Computed values

| Compound | Space group | Functional | Result | lab value |
|---|---|---|---|---|
| C40 TaSi2 | P6422 | r2SCAN+rVV10 | density 9.16 g/cm³; energy above competing phases -122 meV/atom; cohesive energy 6.48 eV/atom; states at Fermi level 0.31 per eV per atom | density 9.1 g/cm³ (C40) |
| Sc3AgO | I4/mcm, no. 140 | r2SCAN+rVV10 | density 5.14 g/cm³; energy above competing phases -82 meV/atom; cohesive energy 5.24 eV/atom; states at Fermi level 0.27 per eV per atom | - |
| AgNbS2 | P63mc, no. 186 | r2SCAN+rVV10 | density 6.09 g/cm³; energy above competing phases 44 meV/atom; cohesive energy 4.93 eV/atom | - |
| Ba3Ta4O12 | Im-3m | DFT (PBEsol) | density 8.42 g/cm³; energy above competing phases -4 meV/atom; states at Fermi level 0.18 per eV per atom | - |